crystal, space group, experiment, method, remark, compression modulus [GPa]
Rh5 Ti1, Cmmm, -, MACE-MPA-0 (machine-learned potential), -, 248
Mn1 Pb1 Sc1, P4/nmm, -, SevenNet-l3i5 (machine-learned potential), -, 64
CsCl-type ThBi, -, -, optB86b-vdW, -, 80
Al2 Cu1 Pd6, Fmmm, -, PBEsol, -, 184
MnPd2Li, Fm-3m, -, MACE-MPA-0 (machine-learned potential), -, 97
Au1 Co1 S2, R-3m, -, LDA, -, 137
Fe1 H1 Hf1, Pmma, -, SevenNet-l3i5 (machine-learned potential), -, 170
Ba1 Pb1 Sr1, P4/nmm, -, N12, -, 19
Cr1 Ta1 V8, C2/m, -, MACE-MPA-0 (machine-learned potential), -, 187
Ag1 Cl12 Sb2, P-1, -, r²SCAN+D3(BJ), -, 15
La2 O2 Zr1, I4/mmm, -, HSE06, -, 46
Hf4 Mo1 N6 Nb1, Amm2, -, r²SCAN, -, 288
AgCu8, P-31m, -, EAM (force field), -, 116
Co2 Si2 Ta1, I4/mmm, -, PET-OMat-S (machine-learned potential), -, 206
NiCo2CuAl4, R-3m, -, MACE-MPA-0 (machine-learned potential), -, 172
Co3 Fe1 Mn1 Ni3, C2/m, -, SevenNet-0 (machine-learned potential), -, 123
Cd3 Ti5, Cmmm, -, PET-OMat-S (machine-learned potential), -, 89
Co2 Si2 Zr1, I4/mmm, -, PBEsol, -, 201
Cs1 Gd1 S1 Se1, P2/m, -, r²SCAN, -, 40
copper(II) molybdate, C2/c, "CuMoO4 (γ, P-1): bulk modulus = 68 GPa (powder, third-order Birch-Murnaghan fit, B0' = 3.1, high-pressure XRD)", rVV10, -, 65
Al4 N3 P1, Amm2, -, PBEsol, -, 149
As2 B4 N1 P1, P-4m2, -, MACE-MPA-0 (machine-learned potential), doubtful: it relaxed to a cell whose proportions differ from the given one's by over 8%, 174
Sn4As3P, Pm-3m, -, PBEsol, -, 76
Hf1 Ni1 Rh1 Zn1, I-4m2, -, PET-OMat-S (machine-learned potential), -, 166